With r2SCAN with semicore states, we obtain for an O atom (bonded to 1 In, 1 Ga and 1 Zn at 1.79 to 2.06 Å) in low-density amorphous structure of InGaZnO4 at 5.24 grams per cubic centimetre (undefected host, quenched structure no. 5) (remark: such values missed their lab check; a learned potential made the glass; the sign means little, as η is near 1) a ¹⁷O quadrupolar coupling constant C_Q of -4.00 MHz.